Relaxed structures from a DFT study of the aqueous cleavage of the Si-O bond of SiH(CH3)2-OSiH3 (a cluster model of a silylated oxide or low-k film) by water (helped by H3PO4); 3 further explicit waters

They can include metastable forms and fragments. Learned potentials proposed many of the starting structures.

The reactants' complex (2 C, 21 H, 9 O, 1 P and 2 Si atoms, singlet), relaxed in B3LYP-D4 in a continuum of water:
35
pbc="F F F"
C 1.412 -1.3 -1.985
Si 0.209 -2.218 -0.91
C -1.565 -1.862 -1.313
O 0.455 -1.772 0.702
Si 1.547 -2.2 1.882
O 2.602 1.235 0.318
O -0.408 2.264 2.366
P -0.981 1.527 1.112
O -1.315 0.039 1.53
O -2.363 2.225 0.934
O -0.085 1.565 -0.084
O 2.011 1.595 2.932
O -3.564 1.652 -1.251
O -1.204 1.543 -2.584
H 1.21 -0.219 -1.959
H 1.324 -1.644 -3.029
H 2.45 -1.471 -1.654
H 0.484 -3.68 -0.969
H -1.779 -0.786 -1.219
H -2.243 -2.413 -0.643
H -1.78 -2.165 -2.351
H 1.553 -3.675 2.035
H 2.904 -1.736 1.508
H 1.107 -1.55 3.134
H 2.886 0.359 0.018
H 1.646 1.297 0.075
H 0.554 2.017 2.625
H -0.65 -0.64 1.226
H -2.881 1.971 0.079
H 2.371 1.43 2.02
H 2.535 2.327 3.292
H -3.963 0.768 -1.236
H -2.781 1.581 -1.859
H -0.717 1.559 -1.725
H -0.98 2.38 -3.018

The products' complex (2 C, 21 H, 9 O, 1 P and 2 Si atoms, singlet), relaxed in B3LYP-D4 in a continuum of water:
35
pbc="F F F"
C -1.071 0.957 2.431
Si 0.553 1.735 1.963
C 1.966 0.531 1.941
O -0.249 -2.083 0.158
Si -0.466 -2.896 1.589
O 0.444 -2.483 -3.344
O 0.433 0.868 -1.679
P -1.044 0.571 -2.158
O -0.871 -0.277 -3.458
O -1.725 -0.305 -1.044
O -1.861 1.784 -2.418
O 0.462 2.368 0.408
O -1.688 3.693 -0.451
O 1.914 -1.49 -1.261
H -1.339 0.163 1.716
H -1.01 0.512 3.438
H -1.882 1.703 2.433
H 0.847 2.864 2.891
H 2.903 1.026 1.638
H 2.114 0.095 2.943
H 1.763 -0.291 1.237
H 0.354 -2.301 2.67
H -1.905 -2.771 1.909
H -0.099 -4.326 1.433
H 1.092 -2.297 -2.625
H -0.102 -3.214 -3.015
H 1.644 -0.558 -1.407
H -0.369 -1.17 -3.393
H -1.82 3.077 -1.214
H 0.493 1.452 -0.84
H -0.314 2.954 0.177
H -1.503 4.558 -0.849
H -1.157 -1.005 -0.586
H 0.651 -1.968 -0.25
H 2.842 -1.476 -0.983

An intermediate (2 C, 21 H, 9 O, 1 P and 2 Si atoms, singlet), relaxed in B3LYP-D4 in a continuum of water:
35
pbc="F F F"
C 0.365 1.444 0.297
Si -1.247 0.732 0.907
C -1.749 -1.028 0.555
O -2.205 1.383 -0.664
Si -3.512 2.44 -0.673
O -0.45 0.173 2.679
O 2.742 -0.47 -1.346
P 1.737 -1.688 -1.561
O 1.348 -2.285 -0.238
O 2.589 -2.78 -2.401
O 0.661 -1.253 -2.51
O 1.616 -1.366 2.204
O -1.248 0.533 -2.813
O 3.873 -0.272 1.045
H 0.384 2.526 0.513
H 0.462 1.32 -0.791
H 1.236 0.983 0.78
H -2.136 1.59 1.721
H -1.211 -1.759 1.174
H -1.574 -1.268 -0.503
H -2.829 -1.137 0.748
H -3.093 3.729 -0.08
H -3.907 2.609 -2.088
H -4.609 1.848 0.121
H 0.354 -0.433 2.575
H -0.17 0.905 3.254
H 3.182 -0.413 -0.444
H -0.516 -0.135 -2.654
H 3.287 -3.21 -1.879
H 1.731 -2.124 2.798
H 1.479 -1.748 1.285
H -1.825 1.019 -1.582
H -1.914 0.069 -3.345
H 3.145 -0.593 1.628
H 4.004 0.658 1.287
